formula & space group & system & method & remark & result \\
\hline
CrCl₃ & - & sheet & HSEsol & - & largest local magnetic moment (spin contribution) 2.953 μB \\
CaVGe3 & P63/mmc & (10-10) surface, 5.3 Å film & HISS & doubtful & DOS near E_F (about ±0.2 eV) 0.385 states/eV per atom \\
VMnFeAl & F-43m, No. 216 & (110)-oriented surface, 6.0 Å slab & DFT (PBEsol) & doubtful & vacuum work function 4.94 eV \\
RuPtNi₃Al₅ & P4mm, No. 99 & - & DFT (PBEsol) & - & calculated energy band gap 0.00 eV \\
CsLiTlBi & R3m & Sn substituting for Bi, 1 in 8 & r2SCAN+rVV10+SOC & doubtful: it includes the strain energy of another functional's geometry & substitutional energy 0.72 eV \\
Cs₂Pt₃Te₄ & Fmmm, No. 69 & neutral platinum-site vacancy (V_Pt) (site 1 of 2), calculated in a cell of 36 atoms & r2SCAN meta-GGA & - & mean radial displacement of the defect's first coordination shell (positive outward) 0.065 angstrom; largest atomic shift in the host crystal 0.118 angstrom \\
GaIn₄BP₆ & Cm, No. 8 & - & r2SCAN meta-GGA & - & ΔH_f -0.22 eV atom⁻¹ \\
Ga₂SeS & - & sheet & HISS & - & VBM depth below vacuum 6.80 eV \\
Ir₂CoAl₄ & R-3m, No. 166 & (0001)-oriented surface, 13.3 Å slab & r2SCAN meta-GGA & - & average nearest-neighbour interatomic distance 2.484 angstrom; separation of the film's two opposite outermost atomic planes 11.47 angstrom; separation of the closest pair of atoms 2.474 angstrom \\
BaSr₂FeSn₂O₉ & P-3m1, No. 164 & - & DFT (PBEsol) & - & DOS near E_F (about ±0.4 eV) 0.239 states/eV per atom; DOS spin polarization near E_F -26.13 %; largest local magnetic moment (spin contribution) 3.164 μB \\
BaBr₂F₈ & I-4, No. 82 & neutral bromine-site vacancy (V_Br), calculated in a cell of 44 atoms & HSE06 hybrid DFT & doubtful & calculated maximum gap around the Fermi energy 2.956 eV \\
Ag₂SnTiS₄ & Pmn2₁, No. 31 & (110)-oriented surface, 10.5 Å slab & HSE06 hybrid DFT & - & calculated energy band gap 2.22 eV \\